At the PBE+U level, Li2Mn2B2O7 (P21/m) shows a total magnetic moment per atom of 0.6 Bohr magnetons per atom.

According to DFT (LDA), zincblende Si<sub>0.5</sub>Ge<sub>0.5</sub> has a calculated band-gap energy of 0.4 eV. Measurements on Si0.5Ge0.5 (alloy, amorphous) find an optical gap of 1.45 eV (film, hydrogenated a-Si,Ge:H, about 50 at.% Ge, glow discharge, Tauc plot).